Simulation summary

Formula  Symmetry  System  measured  Functional  Remark  Result
La3YO6 (lanthanum yttrium oxide)  Cm  N at the O position (site 5 of 6), x_N = 16.7%  -  mBJ  -  net spin magnetisation per cell 1 Bohr magnetons; maximum local spin moment 0.554 Bohr magnetons
L10 CoPt  P4/mmm  (110) surface, 3.8 Å film  -  DFT-PBEsol  -  D(E) averaged from about 0.2 eV below to about 0.2 eV above EF 1.511 states/eV per atom; spin polarization near the Fermi level -78.00 %; maximum local spin moment 2.077 Bohr magnetons
IrNiPdRuSi8  P2/m  -  -  PET-OMat-S (machine-learned potential)  -  ΔEf -0.35 eV/atom
Cu  Fm-3m  (111) surface, 22.7 Å film  Cu (Fm-3m): mean surface energy 1.6 J/m² (just below melting point, approximate)  DFT-PBEsol  -  surface energy σ 1.60 J m⁻²
PtReS2Te2  Imm2  -  -  PET-MAD-S 1.6 (machine-learned potential)  -  shear modulus (VRH average) 14.60 GPa; Young's modulus (Voigt–Reuss–Hill average) 39.46 GPa; Poisson's ratio from the Hill-averaged bulk and shear moduli 0.352; polycrystalline longitudinal sound velocity 2.802 km s⁻¹; transverse elastic wave velocity in the polycrystal 1.340 km s⁻¹; ΘD (elastic) 155.9 K
α-Si2Th  -  (110) slab, film thickness 7.2 Å  -  r2SCAN+SOC  -  D(E) averaged from about 0.2 eV below to about 0.2 eV above EF 0.477 states/eV per atom
BaSi2  P6/mmm  (11-20) surface, 12.3 Å film  -  DFT-PBEsol  -  average nearest-neighbor distance 2.714 Å; distance between the top and bottom atomic planes of the slab 10.74 Å; separation of the closest pair of atoms 2.350 Å
Mg2SnZn3S3Se3  P31m  -  -  PBE+D3(BJ)  -  V/N 23.7 A^3/atom
Al4As3P  P-43m  -  -  RPBE  -  total (electronic + ionic) dielectric constant 11.2
CsRbSnF6 (cesium rubidium tin fluoride)  P3m1  -  -  DFT-PBEsol  -  C33 31.58 GPa; C44 9.91 GPa; Poisson's ratio from the Hill-averaged bulk and shear moduli 0.301; polycrystalline longitudinal sound velocity 2.856 km s⁻¹; transverse elastic wave velocity in the polycrystal 1.524 km s⁻¹; ΘD (elastic) 193.0 K
mitrofanovite Pt3Te4  R-3m  (10-11) slab, film thickness 3.5 Å  -  DFT-PBE  -  D(E) averaged from about 0.2 eV below to about 0.2 eV above EF 0.285 states/eV per atom
cubic CdF3Rb  Pm-3m  K at the Rb position, 1 of 8 replaced  -  PET-OMat-S+D3(BJ) (machine-learned potential)  -  energy of substitution 0.12 eV
CGeSi2  P-4m2  neutral H interstitial, 32-atom supercell, referenced to the pure elements  -  DFT-PBE  -  energy of formation 0.66 eV
K5NaAu2O2 (potassium sodium gold oxide)  I4/mmm  -  -  MACE-MPA-0 (machine-learned potential)  -  shear modulus (VRH average) 11.99 GPa; Young's modulus (Voigt–Reuss–Hill average) 30.28 GPa; highest Γ-point phonon frequency of the simulation cell 327.5 cm⁻¹
MgZnO2 (magnesium zinc oxide)  Pmmn  F at the O position (next to 2 Mg and 4 Zn), -2% biaxial strain in the (010) plane, 1/16 doping  -  PBE+D3  doubtful: it includes the strain energy of another functional's geometry  energy of substitution 1.39 eV
AgOPTh  P4/nmm  neutral Th-site vacancy, 32-atom supercell, referenced to the pure elements  -  DFT-PBEsol  -  energy of formation 7.56 eV
HfSnO4 (hafnium tin oxide)  P21/c  -  -  DFT-r2SCAN  -  V/N 12.3 A^3/atom
1T-Se2Ti  P-3m1  P at the Se position, x_P = 25%  -  PBE+D2  -  D(E) averaged from about 0.4 eV below to about 0.4 eV above EF 0.467 states/eV per atom
BiGeSbTe4  R3m  -  -  GLLB-SC  -  CBM effective mass 0.14 m0
Al3AsInP2Sb  Pmm2  -  -  DFT-PBEsol  -  bulk modulus B 69 GPa
TaSnSe4 (tantalum tin selenide)  P2/m  -  -  PBE+D3(BJ)  -  D(E) averaged from about 0.4 eV below to about 0.4 eV above EF 0.357 states/eV per atom
WRuO4 (tungsten ruthenium oxide)  Cmmm  (010) slab, film thickness 6.8 Å  -  PW91  -  surface energy σ 1.08 J m⁻²
ZrMo2O8 (zirconium molybdenum oxide)  P-3m1  -  ZrMo2O8 (phase not stated): density 3.9 g/cm³  r2SCAN+D3(BJ)  -  length of lattice vector a 5.909 Å; cell parameter along the c axis 5.695 Å; calculated density 3.965 g/cm^3; average nearest-neighbor distance 1.784 Å; mean interlayer spacing ⟨d⟩ 5.695 Å
GeSiO4  C2221  neutral O vacancy (site 1 of 2), 24-atom cell, from the pure elements  -  DFT-PBE  -  energy of formation 3.81 eV